Computed values

NpCd$_{2}$CaO$_{6}$ (R3) by r2SCAN+U → other spins edge below the valence band top 0.02 eV, other spins edge above the conduction band bottom 0.14 eV